First-principles data

We ran GGA-PBEsol on NaAgHgGeSSe3 (space group P1) (+1% biaxial strain in the (010) plane) and found that its E(ε) − E(0) is 0.444 meV per atom and its average in-plane stress (σxx + σyy)/2 (tensile > 0) is 0.274 GPa.
We ran GGA-PBEsol on K3TlIn2I6 (space group Cm) and found that its volume per atom is 42 Å3/atom.
When Sc3RhZn2 (space group P4/mmm) is calculated with PET-OMat-S (machine-learned potential), the volume per atom is 18 Å3/atom.
We ran r²SCAN on MgCrO4 (space group P21/c) and found that its CBM effective mass is 4.27 m_0.
We ran r2SCANh on MgCd2S3 (space group P-3m1) (-1.5% biaxial strain in the (0001) plane) and found that its calculated minimum vertical band gap is 2.586 eV.
We ran PET-MAD-S 1.6 (machine-learned potential) on Ga2AsTe (space group R-3m) and found that its volume per atom is 22 Å3/atom.
We ran GGA-PBEsol on TaTi3C4 (space group Cmmm) and found that its volume per atom is 10 Å3/atom.
We ran r²SCAN on γ-Ge2SiN4 and found that its calculated band gap is 2.3 eV.
We ran SevenNet-l3i5 (machine-learned potential) on Lu2Sc2N2O3 (space group Cm) and found that its S-wave velocity of the polycrystalline material is 2.691 km/s and its Debye temperature from elastic constants is 374.9 K.
We ran GGA-PBEsol on Ca4SeSF4 (space group Cmmm) and found that its harmonic average of the effective mass of holes over crystal directions is 0.773 m_0, its isotropic shear modulus μ (Hill approximation) is 25.35 GPa, its E_VRH is 67.48 GPa, its ω_max(Γ) of the simulation cell is 405.1 cm^-1, its energy of mixing ΔE_mix (reference states: Ca2SeF2 and Ca2SF2, both in space group I4/mmm) is 3.184 meV per atom and its ν_VRH is 0.331.
We ran r2SCAN+D4 on Ca2In2O5 (space group I-42m) and found that its calculated minimum vertical band gap is 2.157 eV.
When MgLa2SiO6 (space group R-3) is calculated with r²SCAN, the average high-frequency dielectric constant is 4.363, the static refractive index n(0) averaged over directions is 2.089 and the refractive index difference ne − no is -0.017.